DFT results

the reaction SiBr3Cl* → SiBr3* + Cl* on Si-terminated hexagonal MoSi2(10-11)
functional: r²SCAN+rVV10//rev-vdW-DF2
remark: the same calculation in rev-vdW-DF2 missed its lab check; the surface itself rearranges
forward barrier Ea,fwd, referenced to the adsorbed reactant: 1.00 eV
apparent activation barrier, referenced to the gas-phase reactant: 0.46 eV

reaction Ir(EtCp)(chd)* → Ir(cyclo[C(CHCH3)CHCHCHCH])(chd)* + H* on Ir(211) precovered with 5.5 H per nm², 1.82 nm² cell, chd: 1,3-cyclohexadiene
functional: r²SCAN+rVV10//rev-vdW-DF2
remark: the same calculation in rev-vdW-DF2 missed its lab check on clean surfaces' barriers; an adsorbate's ring lies on the surface, and has nearly left its metal
forward barrier Ea,fwd, referenced to the adsorbed reactant: 0.68 eV

additional Cl atom in a-Ti37Al27C36, in one cell, at the highest saddle of the easiest endless path, with nearby atoms Al 2.22, Al 2.26, Ti 2.35, Al 2.54 Å away, without zero-point energy
functional: PBEsol on rescaled r²SCAN geometries
remark: not checked against measurements; the glass itself settled at a site, which makes this unsure; a most stable site has a host atom moved to another place, and a lower one may have been missed; for H in metallic glasses such barriers are mostly above the measured ones; a learned potential made the glass
diffusivity activation energy (Ea): 2.79 eV

polar orthorhombic HfO2 (space group 29) with cation-site La at 6.25% and compensating O vacancies on 1.56% of the O sublattice, (001) film at -1% biaxial strain, one quasi-random Hf30La2O63 cell, uniform polarization reversal through the tetragonal structure
functional: r²SCAN+rVV10
remark: the tetragonal structure is distorted
transition-state cell volume normalised by the number of cation sites: 33.42 Å3
calculated energy gap (at the transition state): 4.6 eV

hexagonal BN, carbon–magnesium complex (C_B–Mg_B), at the measured lattice, charge 0, C1 symmetry, local vibrational mode: the only one, mainly a stretch of N-C
functional: r²SCAN
remark: may lie within the host's longitudinal optical band
harmonic wavenumber: 1595 cm^-1
harmonic vibrational wavenumber after ¹²C → ¹³C isotopic substitution of the defect's C: 1571 cm^-1
ν̃_harm (¹⁴N → ¹⁵N at an N 1.30 Å from the defect C): 1581 cm^-1

Al2O3 on SiO2 (both amorphous), interstitial O (charge -2; 0.4 Å into the amorphous SiO2 from the interface; nearest its centre are O at 0.0 Å, Si at 1.7 Å and Al at 1.9 Å) in a stack
functional: PBEsol on HSE06 geometries
remark: atoms' shifts narrowly missed their lab check; one small model of the interface; includes a wider rearrangement of the stack; atoms move off their sites; a lower structure may be missing
initial-state contribution to the defect-induced Si 2p binding-energy shift of an atom 1.7 Å from the defect's center: -0.73 eV
initial-state contribution to the defect-induced Al 2p binding-energy shift of an atom 1.9 Å from the defect's center: -1.20 eV
initial-state contribution to the defect-induced Si 2p binding-energy shift of an atom 2.0 Å from the defect's center: -0.96 eV
initial-state contribution to the defect-induced O 1s binding-energy shift of an atom 2.3 Å from the defect's center: -1.57 eV
initial-state contribution to the defect-induced O 1s binding-energy shift of an atom 2.5 Å from the defect's center: -1.26 eV
initial-state contribution to the defect-induced O 1s binding-energy shift of an atom 2.6 Å from the defect's center: -0.88 eV

hydroxylated α-Al2O3(1-102) substrate with 4.1 × 10¹⁴ terminal and 4.1 × 10¹⁴ bridging OH groups per cm², surface Al atom (bonded to 5 O, and to S of the adsorbate; 1.5 Å below the adsorbate-free surface's top heavy atom) beside reacted EtSH (split into C2H5S (on Al) and H (on O)), coverage 0.82 per nm²
functional: r²SCAN ΔSCF on r²SCAN+rVV10 geometries
remark: its lab check passed, but had no case like this; other products may be lower
aluminum 2p3/2 core-electron binding energy shift (ΔCEBE) from the same level in the substrate: 0.00 eV
initial-state contribution to the Al 2p3/2 core-level shift relative to the substrate peak: 0.08 eV
final-state component of the Al 2p3/2 CLS (referenced to the substrate line): -0.08 eV

non-crystalline In-Zn oxide of metal composition In:Zn = 1:2, O atom (bonded to 3 Zn; 2.63 Å from the defect) at an O vacancy (charge 0; the missing O was bonded to 3 Zn; nearest metals Zn at 1.5 Å, Zn at 1.7 Å, Zn at 1.7 Å, Zn at 2.9 Å and Zn at 3.2 Å)
functional: r²SCAN
remark: not checked against measurements; a learned potential made the glass; with the core hole its sign may differ
O 1s BE shift (initial state only) vs. mean O BE of the defect-free film: -0.28 eV
defect-induced initial-state shift in the O 1s binding energy of the same atom: 0.12 eV

pristine (0001) facet of Ru, ordered monolayer of the amine C18H39N (R-NH2 → RNH2*, R = octadecyl)
functional: rev-vdW-DF2
remark: this kind of calculation missed its lab check
packing density with the lowest energy per molecule among 3.97, 4.54 and 5.29: 3.97 molecules/nm²

α-quartz SiO2 [P3221, no. 154], gallium–lithium complex (Ga_Si–Li_i), charge 0, atom: Li with 4 O at 1.91 to 2.00 Å and 1 Si at 2.61 Å, part of the defect
functional: r²SCAN
ground-state Bader charge of Li: 0.86 e

antipolar orthorhombic ZrO2 (Pbca) with 3.12% of the cations replaced by Al and 1.56% of the anions by Cl, stress-free, one quasi-random Zr31AlO63Cl cell
functional: HSE06 on r²SCAN+rVV10 geometries
remark: not checked against measurements
energy above the polar orthorhombic phase (Pca2_1): 7.4 meV per formula unit

w-AlN, hafnium–hydrogen complex (Hf_Al–H_i), charge 0, atom: N with 3 Al at 1.86 to 1.92 Å and 1 Hf at 2.04 Å, 2.0 Å from the defect
functional: HSE06 ΔSCF on r²SCAN geometries
remark: such values missed their lab check
change in nitrogen 1s binding energy from its perfect-crystal value: -0.19 eV

pristine (110) facet of Mo, ordered monolayer of the alcohol C8H18O (R-OH → RO* + ½ H2, R = octyl)
functional: r²SCAN+rVV10 on rev-vdW-DF2 geometries
remark: this kind of calculation missed its lab check
packing density with the lowest energy per molecule among 3.58, 4.09 and 4.77: 3.58 molecules/nm²

F on O's site in amorphous In-Ga-Zn oxide (In:Ga:Zn = 3:1:2), charge +1, as a fluoride ion, with F bonded to Ga at 2.00 Å, Zn at 2.00 Å, Zn at 2.10 Å
functional: r²SCAN
remark: a learned potential made the glass
wavenumber of the highest harmonic normal mode of the defect in a frozen host: 360 cm^-1
QTAIM charge of that F atom: -0.79 e

gas-phase ligand-exchange reaction WH2(CH3)4 + SiH4 → WH3(CH3)3 + SiH3CH3
functional: ωB97M-V//ωB97X-D3(BJ)
remark: not checked against measurements; part of the path wasn't followed, so the barrier may be higher
enthalpic barrier at 298 K from infinitely separated reactants along the singlet reaction path: 38.2 kJ mol⁻¹

InGaZnO4 quenched into the amorphous state at 3 K ps⁻¹, O atom (bonded to 2 In and 2 Zn; 2.63 Å from the defect) at an O vacancy holding two H (charge +2; as one H on metal and a hydroxyl; the missing O was bonded to 2 In and 2 Zn; nearest metals In at 2.1 Å, In at 2.1 Å, Zn at 2.2 Å, Zn at 2.5 Å and Ga at 3.4 Å)
functional: HSE06 on r²SCAN geometries
remark: such values missed their lab check; a learned potential made the glass; the sign means little, as η is near 1
C_Q (e²qQ/h) of ¹⁷O: 1.61 MHz

cubic InP [F-43m, no. 216], silicon–vacancy complex (Si_In–V_P), in its lowest form at each charge
functional: HSE
(1+/0) defect level above the top of the valence band: 0.75 eV
d(ET − EV)/dp, +1/0 level: -28 meV/GPa
pressure coefficient of EC − ε(+1/0): 116 meV/GPa

HfO2 in the tetragonal P42/nmc structure with Ca replacing 6.25% of the cations, charge-balanced by vacancies on 3.12% of the O sites, clamped to the polar phase's (111) plane at -2% biaxial strain, in its own lowest orientation, one quasi-random Hf30Ca2O62 cell
functional: r²SCAN
remark: the same calculation in r2SCAN+rVV10 missed its lab check; the tetragonal cell is distorted, and is tetragonal only on average
energy relative to the polar orthorhombic Pca2_1 film: -36.4 meV per formula unit

HfO2 on Si(001), Hf atom (bonded to 5 O at 1.99 to 2.24 Å; 2.1 Å from the defect's centre; 3.0 Å into the amorphous HfO2 from the interface) at an O vacancy (charge 0; 3.2 Å into the amorphous HfO2 from the interface) in a stack
functional: r²SCAN ΔSCF on HSE06 geometries
remark: atoms' shifts narrowly missed their lab check; one small model of the interface; the frozen core made Hf's shifts 21% too large in test molecules
Hf 4f CLS vs. mean BE inside defect-free a-HfO2: -0.62 eV

InAs (F-43m) with F on 3.12% of the As sites (5.6×10²⁰ cm⁻³), periodic array of neutral dopants, at the undoped r2SCAN+rVV10 lattice, site symmetry mm2, no spin-orbit coupling
functional: TASK on r²SCAN geometries
remark: not checked against measurements; one dopant per cell can't show mixed charge states
number of free carriers each dopant contributes to the host bands: 0.00

6-atom Zn cluster on the bare, p(2×2)-reconstructed Ge(100) surface with buckled dimers, lowest heaped or upright form
functional: r²SCAN+rVV10
remark: may include a change of the surface itself; an atom lies within the surface
minimum Zn–Zn distance within the cluster: 2.44 angstrom
closest contact with a surface Ge atom: 2.43 angstrom
net Bader charge of the cluster: 1.43 e
Σm_Hirshfeld over the cluster atoms (spin only): 0.0 μ_B
cluster/support interaction energy with the isolated cluster kept at its adsorbed geometry (positive for attraction): 7.01 eV

bare GaP(110), neutral Be atom on Ga's site, 1.25 nm² cell
functional: r²SCAN+rVV10
remark: this method missed its lab check
E_seg (layer 6 → top layer), negative if favorable: -0.08 eV
segregation energy from the sixth atomic layer to the second atomic layer, negative if favourable: 0.06 eV
ΔE_seg from layer 6 to layer 3, negative when the atom prefers layer 3: -0.04 eV
segregation energy from the sixth to the fourth atomic layer, negative if favourable: -0.03 eV

interstitial Si near the interface of SiO2 on Si(001) (model 3), 1.0 Å into the amorphous SiO2 from interface 1, bonded to 3 O at charge +2, bonded to 1 H + 3 Si at charge 0, Fermi level at the VBM of Si, against Si
functional: HISS
remark: one site in one model; the defect moves or rebonds away from this site; not checked against measurements
defect formation energy in charge state +1: 2.22 eV

amorphous In-Ga-Zn oxide (In:Ga:Zn = 1:1:4), O atom (bonded to 1 In, 1 Ga and 1 Zn; 2.92 Å from the defect) at interstitial H (charge +1; as a hydroxyl; nearest metals Zn at 2.3 Å, Ga at 2.6 Å, Ga at 2.7 Å, In at 2.9 Å and Zn at 2.9 Å)
functional: LAK on r²SCAN geometries
remark: such values missed their lab check; a learned potential made the glass
C_Q (e²qQ/h) of ¹⁷O: 4.20 MHz